DFT results

Q: What does PBEsol+DMFT give for CaPd2GeSi in I4mm?
A: The largest lasting moment of a d shell in the paramagnet is 0.015 μB, the largest instantaneous moment of a d shell is 0.712 μB and the mass enhancement of the quasiparticles is 1.011.

Task: estimate the PBEsol+DMFT result for HfTiO in P2/m (1 + 1 superlattice).
Answer: largest lasting moment of a d shell in the paramagnet 0.075 μB, largest instantaneous moment of a d shell 1.555 μB and mass enhancement of the quasiparticles 1.148

Q: What does PBEsol+DMFT give for Ru2NiAl in Fm-3m?
A: The largest lasting moment of a d shell in the paramagnet is 0.171 μB, the largest instantaneous moment of a d shell is 1.501 μB and the mass enhancement of the quasiparticles is 1.343.

Task: estimate the PBEsol+DMFT result for Ti2GaGe in P63/mmc.
Answer: largest lasting moment of a d shell in the paramagnet 0.105 μB, largest instantaneous moment of a d shell 1.605 μB and mass enhancement of the quasiparticles 1.157